Computed values

bare Ir(111) surface, ordered monolayer of the carboxylic acid C7H6O2 (R-COOH → RCOO* + ½ H2, R = phenyl), coverage 4.49 molecules nm⁻², 2 per surface cell
functional: optB88-vdW on rev-vdW-DF2 geometries
remark: this kind of calculation missed its lab check; such changes were mostly too negative; noisy by about 0.05 eV
change in work function on coating: -2.29 eV